{"compound": "Au3Sb2", "space_group": "Pbam", "system": "(010) surface, 16.8 Å film", "method": "r²SCAN+SOC", "work function [eV]": 4.69}
{"compound": "AlZn₃Zr₄ (110)", "space_group": "P4/mmm", "system": "film thickness 4.3 Å", "method": "r²SCAN+SOC", "work function [eV]": 3.56}
{"compound": "InSr₄Zn (110)", "space_group": "P4/mmm", "system": "film thickness 11.2 Å", "method": "r2SCAN", "work function [eV]": 2.70}
{"compound": "Ti5TaRu6", "space_group": "Immm", "system": "(001) surface, 13.0 Å film", "method": "PBEsol", "work function [eV]": 4.57}
{"compound": "MnNiP (001)", "space_group": "P4/nmm", "system": "film thickness 11.6 Å", "method": "PBEsol", "work function [eV]": 3.91}
{"compound": "TlFeSe2", "space_group": "C2/m", "system": "(100) surface, 15.4 Å film", "method": "PBEsol", "remark": "not the ground state; doubtful", "work function [eV]": 3.98}
{"compound": "TiF", "system": "sheet", "method": "HSE06", "work function [eV]": 3.82}
{"compound": "CoGaGeRu (110)", "space_group": "F4̄3m", "system": "film thickness 6.2 Å", "method": "HSEsol", "work function [eV]": 4.84}